{"formula": "orthorhombic As4Li5MgNiV", "sg": "I222", "xc": "r2SCAN+rVV10", "largest site-resolved magnetic moment [Bohr magnetons]": 0.54, "μ_0M [T]": 0.00}
{"formula": "monoclinic CsMoReTaTe3", "sg": "P2_1/m", "xc": "DFT (r2SCAN)", "V/N [Å3/atom]": 30.6}
{"formula": "DyS2", "sg": "P21/c", "xc": "r2SCAN+rVV10", "remark": "4f moments left out", "magnetic moment [μ_B/atom]": 0.00}
{"formula": "trigonal As2HgO6", "sg": "P-31m", "case": "(10-12) face", "xc": "DFT (r2SCAN)", "surface formation energy [J/m^2]": 0.64}
{"formula": "PrNdTe2", "sg": "P4/mmm", "xc": "r2SCAN+rVV10", "ω_p,mid/ω_p,max (principal values)": 1, "flat-surface solar absorptance [%]": 42, "localised surface plasmon Q factor (−ε_1/ε_2) for 800 nm light": 3.11, "reflectivity R(λ = 800 nm) [%]": 82, "ΔR between polarizations at 800 nm [points]": 0}
{"formula": "MgAgSn", "sg": "F-43m", "xc": "r2SCAN+rVV10", "V/N [Å3/atom]": 22.4}
{"formula": "tetragonal LiPrTe", "sg": "I4/mmm", "xc": "anisotropic Eliashberg theory in r2SCAN", "anisotropic Migdal–Eliashberg critical temperature T_c calculated with r²SCAN [K]": 0.0}
{"formula": "cubic Au3Ba4Ge20", "sg": "Pm-3n", "case": "element: Ba", "xc": "a learned potential, harmonic, on a structure that the potential relaxed and DFT didn't", "MLIP-predicted lowest ω_opt(Γ) (< 0 if imaginary) [cm-1]": 36, "highest Γ-point phonon frequency without LO-TO splitting (machine-learning potential) [cm-1]": 252, "lowest phonon frequency at cell-doubling wavevectors from a machine-learning potential (negative if imaginary) [cm-1]": 31, "imaginary soft-mode frequency from an ML potential (most negative value, 0 if none) [cm-1]": 0, "MLIP maximum phonon frequency [cm-1]": 252, "⟨ω_ph⟩ (ML potential) [cm-1]": 146}
{"formula": "tetragonal LiPdRhSb", "sg": "P4/nmm", "xc": "DFT (r2SCAN)", "theoretical band gap [eV]": 0.00}
{"formula": "LaBiOSe2", "sg": "R-3m", "xc": "r2SCAN+rVV10", "magnetic moment [μ_B/atom]": 0.00}
{"formula": "cubic CdCsSb", "sg": "P2_13", "case": "temperature: 300", "xc": "Boltzmann equation in PET-MAD, on a structure that the potential relaxed and DFT didn't", "MLIP-BTE fraction of phonon thermal conductivity arising from intermode tunneling at 300 K [%]": 6.00, "relative weight of the four-phonon channel in the scattering of phonons that carry heat, from MLIP-based Boltzmann transport at 300 K [%]": 13.0, "phonon mean free path at which the normalized cumulative κ_L reaches 0.5 (BTE with an MLFF, T = 300 K) [nm]": 28.6, "κ_lat (a axis, 300 K, MLIP-BTE) [W/mK]": 1.15, "κ_lat along the b axis at 300 K from the phonon Boltzmann equation with a machine-learned potential [W/mK]": 1.15, "lattice thermal conductivity along [001] at 300 K obtained by solving the BTE with MLIP force constants [W/mK]": 1.15}
{"formula": "monoclinic Al4Bi2InSb3", "sg": "C2", "case": "(30-2) face", "xc": "r2SCAN+rVV10", "surface formation energy [J/m^2]": 0.65}